First-principles data

When ZnCoF₆ (space group #148) is calculated with r²SCAN+U, the vib. free energy (50 K) is 59 meV/atom, the vib. free energy (100 K) is 57 meV/atom, the vib. free energy (200 K) is 47 meV/atom, the vib. free energy (298 K) is 28 meV/atom, the vib. free energy (600 K) is -65 meV/atom and the vib. free energy (1000 K) is -246 meV/atom. We ran HSE06 with spin–orbit coupling on electrons in Sr2Ca3P4 (space group P21/c) and found that its thermopower S with 1e+18 carriers/cm³ at 900 K is -772 μV K⁻¹, its thermopower S with 1e+19 carriers/cm³ at 900 K is -577 μV K⁻¹, its thermopower S with 1e+20 carriers/cm³ at 900 K is -378 μV K⁻¹ and its thermopower S with 1e+21 carriers/cm³ at 900 K is -174 μV K⁻¹. When RuGa3 (space group P42/mnm) is calculated with r²SCAN with spin–orbit coupling (remark: The undoped crystal's own electrons and holes change the coefficient by 10 μV/K or more up to 10¹⁸ per cm³ at 600 K and up to 10¹⁹ at 900 K, and the second set's often at heavier doping and lower temperature too. Those values hang on the gap, and on giving electrons and holes the same relaxation time. HSE06 gives these bands a gap of 0.80 eV), the intrinsic thermopower at room temperature with a scattering rate proportional to the density of states is 599 μV K⁻¹, the intrinsic thermopower at 600 K with a scattering rate proportional to the density of states is 413 μV K⁻¹ and the intrinsic thermopower at 900 K with a scattering rate proportional to the density of states is 300 μV K⁻¹. When ZnHfN2 (space group I-42d) is calculated with r²SCAN (remark: signs depend on the cell's orientation), the second-order NLO tensor element d14 is 23.7 pm/V. We ran r²SCAN on niobium arsenide (space group #109) (at T = 300 K) and found that its 100 × F_cubic/F_harmonic at classical thermal displacements is 13, its percent of heat-carrying phonon scattering due to four-phonon processes is 8 and its coherence contribution to lattice thermal conductivity in percent is 0.00. When NiBi₂ (space group #12) is calculated with r²SCAN, the Drude plasma frequency is 4.2 eV, the rms Fermi velocity √⟨v_F²⟩ is 0.59 ×10⁶ m/s, the density of states at the Fermi level for both spins is 0.46 per eV per atom, the electron–phonon coupling constant λ is 0.52, the electron–phonon transport coupling constant λtr is 0.53 and the λtr-weighted median phonon energy is 7.9 meV. We ran r²SCAN on CaZn₂Ti₂O₇ (space group #44) and found that its maximum polar-mode LO frequency ωLO is 833 cm-1. When electrons in the conduction band of CuScOSe (space group #129) is calculated with r²SCAN with spin–orbit coupling (remark: The undoped crystal's own electrons and holes change the coefficient by 10 μV/K or more up to 10¹⁸ per cm³ at 900 K, and the second set's often at heavier doping and lower temperature too. Those values hang on the gap, and on giving electrons and holes the same relaxation time. r2SCAN usually makes a gap too narrow. HSE06 gives these bands a gap of 2.19 eV), the thermopower S with 1e+18 carriers/cm³ at room temperature is -708 μV K⁻¹, the thermopower S with 1e+19 carriers/cm³ at room temperature is -510 μV K⁻¹, the thermopower S with 1e+20 carriers/cm³ at room temperature is -312 μV K⁻¹ and the thermopower S with 1e+21 carriers/cm³ at room temperature is -124 μV K⁻¹. When Na2LiIrO4 (space group P2/m) (at 600 K) is calculated with r²SCAN, the median speed of heat-carrying phonons along the highest-κ direction is 2.7 km s⁻¹ and the median relaxation time τ of the heat carriers in the direction of maximum thermal conductivity is 1.8 ps. We ran r²SCAN+rVV10 on Ba₄Se₃S (space group #166) (at T = 600 K) and found that its lattice thermal conductivity (κl) along [100] is 2.6 W m⁻¹ K⁻¹, its κ_lat (b axis) is 2.6 W m⁻¹ K⁻¹ and its LTC along the c-axis is 2.6 W m⁻¹ K⁻¹. When LiGeBO₄ (space group #82) is calculated with r²SCAN, the rms vibrational amplitude of lithium along a single axis at T = 298 K is 0.108 Å, the rms vibrational amplitude of germanium along a single axis at T = 298 K is 0.062 Å, the rms vibrational amplitude of boron along a single axis at T = 298 K is 0.069 Å and the rms vibrational amplitude of oxygen along a single axis at T = 298 K is 0.077 Å. When InAlN2 (space group Pna21) is calculated with r²SCAN (remark: without LO-TO splitting), the ω_max(Γ) is 736 cm-1. We ran r²SCAN on Zr3NiO (space group Cmcm) and found that its mean Zr on-site force constant is 158 N/m, its mean Ni on-site force constant is 84 N/m and its mean O on-site force constant is 140 N/m. We ran r²SCAN and r²SCAN+rVV10 on indium(III) bromide (space group #12) and found that its maximum polar-mode LO frequency ωLO is 225 cm-1. When Y2MnScS6 (space group P21/c) (at 300 K) is calculated with r²SCAN, the ω at 50% κph accumulation (100 nm grains) is 65 cm-1 and the ω at 90% κph accumulation (100 nm grains) is 216 cm-1. When Ba₃MgTaNbO₉ (space group #156) is calculated with r²SCAN, the mean Ba on-site force constant is 115 N/m, the mean Mg on-site force constant is 140 N/m, the mean Ta on-site force constant is 500 N/m, the mean Nb on-site force constant is 481 N/m and the mean O on-site force constant is 182 N/m.